When an inhibitor layer of 2,2,6,6-tetramethyl-3,5-heptanedione (enol) (bound by Hthd → C11H19O2* + ½ H2) on pristine (100) surface of TiN (supercell area 1.78 nm², surface density 0.6 molecules per nm²) is calculated with r²SCAN+rVV10, the average O-Ti distance in the surface bonds is 1.96 Å, the mean fragment charge (Bader) for the largest adsorbed piece of a molecule is -0.89 e and the supercell dipole moment change from the uninhibited surface, positive when the positive end points to the vacuum is 0.06 e Å.